Calculated properties

crystal; symmetry; system; method; remark; surface energy [J/m2]
tetragonal YAu₂Al₂; I4/mmm; (100) surface, d_slab = 8.2 Å; TM; doubtful: it includes the strain energy of another functional's geometry; 1.56
ZnO; Pnma; (001) surface, 10.4 Å film; DFT (LDA); doubtful: it includes the strain energy of another functional's geometry; 0.77